crystal  space group  theory  remark  density of states within about 0.2 eV of the Fermi level [states/eV per atom]  spin polarisation near the Fermi level [%]  largest spin moment on one atom [μB]
MnIr3Pd  Imm2  DFT-LDA  not the ground state  1.155  6.71  0.999